Simulation summary

crystal, functional, minimum Hf-Hf distance [Å], shortest hafnium-oxygen distance [Å], minimum O-O distance [Å]
(100) twin plane in monoclinic HfO2, r2SCAN, 3.30, 2.04, 2.52